Formula  System  Theory  Remark  Adsorption energy of the intact molecule, negative when bound [eV]
methylated amorphous SiO2 (a model of SiOCH), with 2.8 Si-CH3 and 1.4 OH per nm²  3-hexyne adsorbed, 1.45 nm² cell  rev-vdW-DF2//r²SCAN+rVV10  not checked against measurements; one patch of a glass that a learned potential made; the slab may have a lower form  -0.73